Computed values

r2SCAN+rVV10 gives the S adatom on the clean buckled-dimer Ge(100)-p(2×2) surface (θ = 0.78 nm⁻²) a distortion energy of the surface on adsorption of 0.49 eV, an E$_{int}$ between the deformed adsorbate and surface of -4.57 eV, a non-local van der Waals contribution to the adsorption energy of -0.13 eV, a zero-point energy change upon adsorption (ΔZPE) of 0.04 eV and a maximum adsorbate vibrational wavenumber (harmonic approximation) of 414 cm⁻¹.
scalar-relativistic r2SCAN predicts that a two-atom system of uncharged Ne and Ge in free space (lowest state found, φ defined by V(r) = (Z_1Z_2e²/4πε_0r)φ(r)) (remark: not checked against measurements) has a ratio of the interatomic potential to the unscreened nuclear Coulomb repulsion at 1 Å of 0.0106, a ratio of the interatomic potential to the unscreened nuclear Coulomb repulsion at 1.1 Å of 0.00710, a ratio of the interatomic potential to the unscreened nuclear Coulomb repulsion at 1.2 Å of 0.00478, a ratio of the interatomic potential to the unscreened nuclear Coulomb repulsion at 1.3 Å of 0.00327, a ratio of the interatomic potential to the unscreened nuclear Coulomb repulsion at 1.4 Å of 0.00226 and a ratio of the interatomic potential to the unscreened nuclear Coulomb repulsion at 1.5 Å of 0.00158.
ωB97X-D3(BJ) predicts that gaseous MnI(CO)5⁻ (doublet, anion of: pentacarbonyliodomanganese) has a ZPVE of 1.162 eV.
DFT (r2SCAN) gives an O atom (bonded to 3 In and 1 Zn; 2.80 Å from the defect) at an O vacancy holding two H (charge 0; as two H on metals; the missing O was bonded to 3 In; nearest metals In at 2.0 Å, In at 2.1 Å, In at 2.3 Å, In at 2.8 Å and In at 3.3 Å) in amorphous indium-zinc oxide (5:1 In:Zn) (remark: not checked against measurements; a learned potential made the glass; with the core hole its sign may differ) an initial-state oxygen 1s core-electron binding energy minus its mean value in the film without defects of 0.11 eV and a ΔE$_{B}$(O 1s, initial state) with respect to the same site in the defect-free cell of 0.14 eV.